[r²SCAN+U] Li2Mn3Fe2O10 (space group Cm), element: Li: average Li binding energy = 4.43 eV atom⁻¹, mean deinsertion voltage from the starting composition to the Li-free host = 4.43 V, ΔV/V_0 on Li insertion (V_0 = volume of the Li-free host) = 7.4 %, ΔE vs. competing phases (all Li extracted) = 113 meV atom⁻¹, average voltage for complete lithium deintercalation = 4.43 V
[r²SCAN+U] Li2NiMnO4 (space group P2/m), element: Li: average Li binding energy = 4.03 eV atom⁻¹, mean deinsertion voltage from the starting composition to the Li-free host = 4.03 V, ΔV/V_0 on Li insertion (V_0 = volume of the Li-free host) = 7.5 %, ΔE vs. competing phases (all Li extracted) = 162 meV atom⁻¹, average voltage for complete lithium deintercalation = 4.03 V
[r²SCAN+U] LiCo2O4 (space group C2/c), element: Li: average Li binding energy = 5.06 eV atom⁻¹, mean deinsertion voltage from the starting composition to the Li-free host = 5.06 V, ΔV/V_0 on Li insertion (V_0 = volume of the Li-free host) = 3.1 %, ΔE vs. competing phases (all Li extracted) = 227 meV atom⁻¹, average voltage for complete lithium deintercalation = 5.06 V
[r²SCAN+U] LiCoTiNbO6 (space group R3), element: Li: average Li binding energy = 3.93 eV atom⁻¹, mean deinsertion voltage from the starting composition to the Li-free host = 3.93 V, ΔV/V_0 on Li insertion (V_0 = volume of the Li-free host) = 4.7 %, ΔE vs. competing phases (all Li extracted) = 71 meV atom⁻¹, largest linear strain after removal of all lithium = 2.7 %
[r²SCAN+U] LiMnF4 (space group P21/c), element: Li: average Li binding energy = 5.79 eV atom⁻¹, mean deinsertion voltage from the starting composition to the Li-free host = 5.79 V, ΔV/V_0 on Li insertion (V_0 = volume of the Li-free host) = 11.9 %, ΔE vs. competing phases (all Li extracted) = 43 meV atom⁻¹, average voltage for complete lithium deintercalation = 5.79 V
[r²SCAN] Li4Fe5(PO4)6 (space group P-1), element: Li: average Li binding energy = 4.50 eV atom⁻¹, mean deinsertion voltage from the starting composition to the Li-free host = 4.50 V, ΔV/V_0 on Li insertion (V_0 = volume of the Li-free host) = 5.7 %, ΔE vs. competing phases (all Li extracted) = 88 meV atom⁻¹, average voltage for complete lithium deintercalation = 4.50 V
[r²SCAN+U] Li3Fe2(PO4)3 (lithium iron(III) phosphate) (space group R-3), element: Li: average Li binding energy = 5.32 eV atom⁻¹, mean deinsertion voltage from the starting composition to the Li-free host = 5.32 V, ΔV/V_0 on Li insertion (V_0 = volume of the Li-free host) = 2.9 %, ΔE vs. competing phases (all Li extracted) = 177 meV atom⁻¹, average voltage for complete lithium deintercalation = 5.32 V
[r²SCAN+U] LiMnGaF7 (space group Cc), element: Li: average Li binding energy = 6.27 eV atom⁻¹, mean deinsertion voltage from the starting composition to the Li-free host = 6.27 V, ΔV/V_0 on Li insertion (V_0 = volume of the Li-free host) = 4.0 %, ΔE vs. competing phases (all Li extracted) = 98 meV atom⁻¹, average voltage for complete lithium deintercalation = 6.27 V
[r²SCAN+U] LiMn2AsO6 (space group R3), element: Li: average Li binding energy = 4.08 eV atom⁻¹, mean deinsertion voltage from the starting composition to the Li-free host = 4.08 V, ΔV/V_0 on Li insertion (V_0 = volume of the Li-free host) = 5.7 %, ΔE vs. competing phases (all Li extracted) = 74 meV atom⁻¹, average voltage for complete lithium deintercalation = 4.08 V
[r²SCAN+U] LiNiFeF6 (space group P42nm), element: Li: average Li binding energy = 6.40 eV atom⁻¹, mean deinsertion voltage from the starting composition to the Li-free host = 6.40 V, ΔV/V_0 on Li insertion (V_0 = volume of the Li-free host) = 3.3 %, ΔE vs. competing phases (all Li extracted) = 47 meV atom⁻¹, theoretical specific energy as a cathode material for lithium batteries = 728 Wh/kg
[PBE+U] LiCoPO4 (lithium cobalt phosphate) (space group Pc), element: Li: average Li binding energy = 4.38 eV atom⁻¹, mean deinsertion voltage from the starting composition to the Li-free host = 4.38 V, ΔV/V_0 on Li insertion (V_0 = volume of the Li-free host) = -8.9 %
[r²SCAN+U] LiCoGeO4 (space group Imma), element: Li: average Li binding energy = 5.37 eV atom⁻¹, mean deinsertion voltage from the starting composition to the Li-free host = 5.37 V, ΔV/V_0 on Li insertion (V_0 = volume of the Li-free host) = 2.5 %, ΔE vs. competing phases (all Li extracted) = 210 meV atom⁻¹, largest linear strain after removal of all lithium = 2.1 %
[r²SCAN+U] Li2Fe2(PO4)(P2O7) (space group Cm), element: Li: average Li binding energy = 4.22 eV atom⁻¹, mean deinsertion voltage from the starting composition to the Li-free host = 4.22 V, ΔV/V_0 on Li insertion (V_0 = volume of the Li-free host) = 2.9 %, average voltage for complete lithium deintercalation = 4.22 V
[r²SCAN] LiCoVO4 (space group Imma), element: Li: average Li binding energy = 3.64 eV atom⁻¹, mean deinsertion voltage from the starting composition to the Li-free host = 3.64 V, ΔV/V_0 on Li insertion (V_0 = volume of the Li-free host) = 25.1 %, ΔE vs. competing phases (all Li extracted) = 56 meV atom⁻¹, average voltage for complete lithium deintercalation = 3.64 V
[r²SCAN] Li3Co2(PO4)(P2O7) (space group P1), element: Li: average Li binding energy = 4.03 eV atom⁻¹, mean deinsertion voltage from the starting composition to the Li-free host = 4.03 V, ΔV/V_0 on Li insertion (V_0 = volume of the Li-free host) = 12.5 %, ΔE vs. competing phases (all Li extracted) = 54 meV atom⁻¹, theoretical specific energy as a cathode material for lithium batteries = 795 Wh/kg
[r²SCAN] LiCaFeF6 (space group P-31c), element: Li: average Li binding energy = 5.99 eV atom⁻¹, mean deinsertion voltage from the starting composition to the Li-free host = 5.99 V, ΔV/V_0 on Li insertion (V_0 = volume of the Li-free host) = 0.4 %, ΔE vs. competing phases (all Li extracted) = 24 meV atom⁻¹, theoretical specific energy as a cathode material for lithium batteries = 740 Wh/kg